DFT results

BaRu2Xe5F22 in Fmmm, no. 69 by r2SCAN and HSE06 → electronic permittivity 2.39, ionic permittivity 3.48, refractive index 1.55, birefringence 0.120, reflectance below the gap 0.046, electronic polarisability 43.1 Å³ per formula unit